Calculated properties

compound; space group; system; method; result; measured
defect chalcopyrite cadmium indium telluride; -; -; DFT-r2SCAN; "VRH shear modulus G 14.05 GPa; isotropic Young's modulus in the Voigt–Reuss–Hill (VRH) scheme 35.58 GPa; C11 35.89 GPa; C12 18.50 GPa; C13 20.42 GPa"; -
K2LiAs; P63/mmc; -; PET-MAD-S 1.6 (machine-learned potential); V/N 29.7 Å3/atom; -
purple gold (AuAl2); -; at 8 GPa; rev-vdW-DF2; calculated E_gap 0.00 eV; AuAl2 (Fm-3m) at ambient pressure: band gap = 0 eV (a metal, no gap)
LiFeP; P4/nmm; +1.5% uniaxial strain along [001]; DFT-PBEsol; V/N 13.0 Å3/atom; -